Simulation summary

dissociation of an isolated SF$_2$Cl molecule into SF$_2$ and Cl⁻ upon capture of a free electron by ωB97M-V//ωB97X-D3(BJ) (remark: not checked against measurements) => thermochemical threshold at 0 K -2.52 eV
reaction Al(C2H5)3* → Al(C2H5)2* + C2H5* on Al-terminated θ-CuAl2(001) precovered with 1.1 dmap per nm², 1.83 nm² cell, dmap: 1-dimethylamino-2-propoxide by optB88-vdW//rev-vdW-DF2 (remark: the same calculation in rev-vdW-DF2 missed its lab check on clean surfaces' barriers; the saddle has no imaginary mode on a rigid slab; the saddle is mainly another motion than the bond's breaking; the clean surface's cell may differ in width) => change in transition-state energy from the clean surface, with both energies relative to the gas -0.13 eV
gas-phase reaction Ga(tBu)3 → GaH(tBu)2 + Me2C=CH2 by CCSD(T)//PBE0-D3(BJ) (remark: the same calculation in ωB97M-V missed its lab check) => H$_{TS}$ − H$_{reactants}$ at 298 K, single step 143.9 kJ mol⁻¹
gaseous BMeCl, name: chloro(methyl)boron by B2GP-PLYP-D3(BJ)//ωB97X-D3(BJ) => adiabatic ionization potential 6.64 eV
gas-phase ion-pair dissociation e⁻ + ZrCl$_2$(NH$_2$) → ZrCl(NH$_2$)⁺ + Cl⁻ + e⁻ by PBE0-D3(BJ)//ωB97X-D3(BJ) (remark: not checked against measurements) => thermochemical threshold at 0 K 8.39 eV
Ne + Ta system (two neutral atoms in free space), lowest-energy electronic solution found, vs. two non-interacting atoms by scalar-relativistic r2SCAN (remark: not checked against measurements; lacks spin-orbit coupling, which matters here) => potential energy of interaction with the atoms 2.4 Å apart 0.274 eV, potential energy of interaction with the atoms 2.6 Å apart 0.160 eV, potential energy of interaction with the atoms 2.8 Å apart 0.094 eV, potential energy of interaction with the atoms 3 Å apart 0.054 eV
SiCl$_2$I$_2$ adsorbed on Si-terminated MnP-type RhSi(011) (axes b < a < c) by detailed balance with unit sticking on r2SCAN+rVV10//rev-vdW-DF2 (remark: the same calculation in rev-vdW-DF2 missed its lab check on binding energies) => log10 of the desorption rate constant in s⁻¹ at 200 °C 8.1, log10 of the desorption rate constant in s⁻¹ at 300 °C 9.5, log10 of the desorption rate constant in s⁻¹ at 400 °C 10.5
RhCl(CO)$_2$* → Rh(CO)$_2$* + Cl* on Rh(111) precovered with 6.0 CH$_3$/nm², 1.01 nm² of surface per periodic cell by harmonic transition-state theory on RPBE//rev-vdW-DF2 (remark: the layer rearranges into a higher form than its reference, and a lower one may exist; the search may have missed a lower arrangement of the layer; may be too fast, as any rise to the separated fragments isn't counted) => log10 of the forward rate constant in s⁻¹ at 200 °C 9.8, log10 of the forward rate constant in s⁻¹ at 300 °C 10.4, log10 of the forward rate constant in s⁻¹ at 400 °C 10.9, log₁₀ of the reaction probability per gas-surface collision at 300 °C, without blocking by the layer -0.2
β-ZrF$_4$ (100) facet, reaction Zr* + 4 F* + 4 C2H6(g) → Zr vacancy + Zr(C2H5)4(g) + 4 HF(g) at a top Zr atom (originally bonded to 6 F), simulation cell with a 1.54 nm² cross-section parallel to the surface by r2SCAN+rVV10 (remark: this method missed its lab check on which materials etch) => overall ΔE per removed atom 13.74 eV
Tc–Tc pair (neutral atoms, isolated), lowest-energy electronic solution found, vs. two non-interacting atoms by scalar-relativistic ωB97M-V (remark: not checked against measurements) => potential energy of interaction with the atoms 0.7 Å apart 895.4 eV, potential energy of interaction with the atoms 0.8 Å apart 524.4 eV, potential energy of interaction with the atoms 0.9 Å apart 304.1 eV, potential energy of interaction with the atoms 1 Å apart 178.1 eV, potential energy of interaction with the atoms 1.1 Å apart 104.8 eV, potential energy of interaction with the atoms 1.2 Å apart 60.79 eV
clean (111) surface of copper, N atom (bonded to 2 H and C, and to Cu of the surface) of intact adsorbed BuNH2, surface coverage 1.14 nm⁻² by r2SCAN ΔSCF on r2SCAN+rVV10 geometries (remark: its lab check passed, but had no case like this) => nitrogen 1s electron binding energy below the Fermi level after calibration against a single experimental peak 399.77 eV
gaseous Ni(CO)2(NMe3), name: dicarbonyl(trimethylamine)nickel by r2SCAN-D4//ωB97X-D3(BJ) (remark: not checked against measurements; the double hybrid and the other functionals disagree; more diffuse functions might bind the anion more; the ion is at best metastable) => VDE (anion) 0.32 eV
a-InGaZnO$_4$ (cooling rate 270 K/ps), metal atom (of those within 4 Å) whose 1s level changes most at an O vacancy (charge +2) by r2SCAN ΔSCF (remark: not checked against measurements; a learned potential made the glass; most sites include a lasting rearrangement of the glass) => 1σ of the Ga 2p CLS (N = 8 sites with Ga as that atom) 0.33 eV, 1σ of the Zn 2p CLS (N = 11 sites with Zn as that atom) 0.34 eV
diamond (C), substitutional N dopant complexed with a substitutional B dopant, energetically preferred configuration in each charge state by DFT-HSE06 => relaxation volume of the defect with charge 0 1.0 Å3, biaxial strain coefficient of the formation energy, (001) plane, tensile strain positive, charge state q = 0 -54 meV/%, lowest slope of formation energy vs. tensile strain among defect orientations, uniaxial stress along [110], charge 0 -29 meV/%, rate of change of the formation energy with uniaxial-stress tensile strain along [110], q = 0, highest value over orientations -25 meV/%
single adatom of Cu on W(110) with one quarter of its top-layer sites taken by Ti by DFT-PBEsol (remark: the same calculation in r2SCAN+rVV10 missed its lab check on metal adatoms; the added element's arrangement is assumed) => energy of adsorption from the free atom (negative for stable adsorption) -3.950 eV
OZn, oxygen divacancy, defect charge +1, electron spin 1/2, point symmetry ~C1 by DFT-HSE06 (remark: this charge is never the stable one) => total oxygen spin population 0.30 electrons, total zinc spin population 0.70 electrons
t-phase HfO$_2$ (P42/nmc) doped with 3.12% Sc (cation-site basis) and 1.56% H (anion-site basis), 0 GPa, Hf$_{31}$ScO$_{63}$H quasirandom supercell, single configuration by DFT (LDA) (remark: not checked against measurements) => smallest pseudocubic lattice constant 5.001 Å, intermediate axis length of the pseudocubic unit cell 5.001 Å, long-axis lattice parameter of the pseudocubic cell 5.095 Å
Mo2RuB2 [Pnnm], r2SCAN structure, axes c < a < b by DFT-PBEsol => a-axis ρ₀λ figure of merit in the constant-mean-free-path approximation 20.6 ×10⁻¹⁶ Ω m², ρ₀λ product along b (constant mean free path approximation) 12.0 ×10⁻¹⁶ Ω m², ρ₀λ product along c (constant mean free path approximation) 9.15 ×10⁻¹⁶ Ω m², constant-mean-free-path ρλ (harmonic mean over the three principal axes) 12.4 ×10⁻¹⁶ Ω m²
removal of one neutral NH$_3$ fragment from the free YCl$_3$(NH$_3$)⁻ ion to leave YCl$_3$⁻ by ωB97M-V//ωB97X-D3(BJ) (remark: not checked against measurements) => E$_{diss}$ at 0 K 0.52 eV
P2/t-WSi$_2$(112) (Si-terminated) by RPBE//rev-vdW-DF2 (remark: the same calculation in rev-vdW-DF2 missed its lab check; the surface itself rearranges) => formation energy relative to PH$_3$(g) and H$_2$(g) -1.30 eV
an adlayer of atomic Si on Ni-terminated δ-Ni2Si(100) (axes b < a < c), 1.05 nm² cell by rev-vdW-DF2 => electron work function at a surface coverage of 9.6 nm⁻² 4.79 eV, average QTAIM (Bader) charge per adsorbate at 9.6 nm⁻² 0.23 e, electron work function at a surface coverage of 11.5 nm⁻² 4.77 eV, average QTAIM (Bader) charge per adsorbate at 11.5 nm⁻² 0.19 e, electron work function at a surface coverage of 13.4 nm⁻² 4.92 eV, average QTAIM (Bader) charge per adsorbate at 13.4 nm⁻² 0.17 e
Mo_Ru in Ru(10$\bar{1}$1) (site depth 4.4 Å) by RPBE on rescaled rev-vdW-DF2 geometries (remark: the same calculation in rev-vdW-DF2 missed its lab check on pure metals) => substitution energy E$_{sub}$ (Mo on the Ru site, elemental solid reference states) -0.26 eV
Cr + Tl system (two neutral atoms in free space), lowest-lying state found, rV(r)/(Z_1Z_2) in atomic units by scalar-relativistic r2SCAN (remark: not checked against measurements) => screening function Φ(R = 0.7 Å) 0.0193, screening function Φ(R = 0.8 Å) 0.0130, screening function Φ(R = 0.9 Å) 0.00907
the reaction MoO(OH)Cl2* → MoO2Cl2* + H* on Mo(111) by optB88-vdW//rev-vdW-DF2 (remark: this method puts whole depositions too far uphill) => reaction energy at infinite separation of the adsorbed species -0.55 eV